CH₃Cl* on Al-terminated NiAl(100) by detailed balance with unit sticking on optB88-vdW//rev-vdW-DF2 (remark: the same calculation in rev-vdW-DF2 missed its lab check on binding energies) → log10 k_des (s⁻¹) at 200 °C 10.0, log10 k_des (s⁻¹) at 300 °C 10.8, log10 k_des (s⁻¹) at 400 °C 11.3
Al(CH3CH(CH2)CH3)2Cl adsorbed on Al/Cu-terminated θ-CuAl2(101) by detailed balance with unit sticking on r2SCAN+rVV10//rev-vdW-DF2 (remark: the same calculation in rev-vdW-DF2 missed its lab check on binding energies) → log10 k_des (s⁻¹) at 200 °C 0.3, log10 k_des (s⁻¹) at 300 °C 3.4, log10 k_des (s⁻¹) at 400 °C 5.5
cyclo[CH(SiH3)CHCHCHCH] adsorbed on Si-terminated ZrSi2(021) (axes c < a < b) by detailed balance with unit sticking on rev-vdW-DF2 (remark: this method missed its lab check on binding energies) → log10 k_des (s⁻¹) at 200 °C 4.1, log10 k_des (s⁻¹) at 300 °C 6.5, log10 k_des (s⁻¹) at 400 °C 8.2
Al(CH3)Cl2 adsorbed on Al-terminated D023-ZrAl3(110) by detailed balance with unit sticking on r2SCAN+rVV10//rev-vdW-DF2 (remark: the same calculation in rev-vdW-DF2 missed its lab check on binding energies) → log10 k_des (s⁻¹) at 200 °C -4.0, log10 k_des (s⁻¹) at 300 °C -0.3, log10 k_des (s⁻¹) at 400 °C 2.2